compound, case, functional, remark, shortest N_ads–Ti_surf bond distance [Å], largest change in carbon-nitrogen bond length on adsorption [Å], largest change in nitrogen-hydrogen bond length on adsorption [Å]
"aniline adsorbed on fluorinated anatase TiO2(001), with 4.7 terminal F per nm²", "adsorbed as the whole molecule, 0.78 per square nanometre", r2SCAN+rVV10, the real surface's reconstruction is left out, 2.20, 0.045, 0.013